{"compound": "TlBiP2S6", "space_group": "P2_1", "method": "r2SCAN", "highest polar longitudinal frequency [cm-1]": 658}
{"compound": "YCuS2", "space_group": "P3m1", "system": "at 300 K", "method": "r2SCAN", "lattice thermal conductivity (a) [W/(m K)]": 3.4, "lattice thermal conductivity (b) [W/(m K)]": 3.4, "lattice thermal conductivity (c) [W/(m K)]": 2.7}